Simulation summary

Calculations on F6HgP6Zn2 (C2/m, monoclinic) with vdW-DF-C09 yield a hole effective mass (harmonic mean over directions) of 2.272 mₑ, an arithmetic mean of the Voigt and Reuss shear moduli of 28.09 GPa, an E_VRH of 72.29 GPa and a Poisson's ratio (Voigt–Reuss–Hill average) of 0.287.
With DFT (PBEsol), we obtain for Cs2ThI6 (Fm-3m) (remark: doubtful) a hole effective mass (harmonic mean over directions) of 0.950 mₑ.
Calculations on β-O2Te with AK13 yield a hole effective mass (harmonic mean over directions) of 1.041 mₑ.
With optPBE-vdW, we obtain for F6InIr (R-3m, rhombohedral) (remark: doubtful: it relaxed to a cell whose proportions differ from the given one's by over 8%) a hole effective mass (harmonic mean over directions) of 8.604 mₑ.
Calculations on Ba2Cl2PTl (P-6m2, hexagonal) ((0001) plane strained biaxially by +4.5%, remaining dimensions unchanged) with DFT (LDA) (remark: doubtful) yield a hole effective mass (harmonic mean over directions) of 0.942 mₑ.
Calculations on N2Pt (Pa-3, cubic) (ε_biax = -1% in the (111) plane) with DFT (LDA) yield a hole effective mass (harmonic mean over directions) of 0.279 mₑ, an E(ε) − E(0) of 3.422 meV per atom and an average in-plane stress (tensile positive) of -5.825 GPa.
With r²SCAN+rVV10, we obtain for BiFeIn2O6 (R3, rhombohedral) (remark: not the ground state) a hole effective mass (harmonic mean over directions) of 2.162 mₑ and a largest atomic spin magnetic moment of 4.030 μB.
Calculations on CdCN2 (R-3m) (-0.8% biaxial strain in the (0001) plane) with vdW-DF3-opt1 (remark: doubtful) yield a hole effective mass (harmonic mean over directions) of 0.798 mₑ.
Calculations on C20Cl14N4 (P-1, triclinic) (P = 3 GPa) with r²SCAN+D3(BJ) yield a hole effective mass (harmonic mean over directions) of 3.494 mₑ.
With HLE16, we obtain for orthorhombic AlKO2 (ε_biax = -1.6% in the (001) plane) (remark: doubtful) a hole effective mass (harmonic mean over directions) of 4.833 mₑ.
Calculations on B2CdO4 (I4/m, tetragonal) (-3.6% axial strain in the [001] direction) with rev-vdW-DF2 yield a hole effective mass (harmonic mean over directions) of 1.565 mₑ.
Calculations on C18H12N4 (P-1) with r²SCAN+D3(BJ) (remark: doubtful) yield a hole effective mass (harmonic mean over directions) of 0.781 mₑ.
Calculations on KNaTl2Cl8 (I-4) (-3% uniaxial strain along [100]) with GLLB-SC (remark: doubtful) yield a hole effective mass (harmonic mean over directions) of 2.149 mₑ.
With WC, we obtain for HLaS (P-6m2, hexagonal) (P = 12 GPa) a hole effective mass (harmonic mean over directions) of 0.390 mₑ.
With DFT (LDA), we obtain for O2Si (P6322, hexagonal) (-2.4% axial strain in the [11-20] direction) (remark: doubtful: the cells may differ in a second way, such as a distortion that only some of them made, so their differences needn't come from the stated change) a hole effective mass (harmonic mean over directions) of 1.899 mₑ.
Calculations on GaIn3SSe3 (R3m, rhombohedral) (sheared by +1.2% between the [11-20] and [0001] axes) with r²SCAN+D3(BJ) yield a hole effective mass (harmonic mean over directions) of 0.267 mₑ, an E(ε) − E(0) of 0.101 meV per atom and a shearing stress (τ) of 0.105 GPa.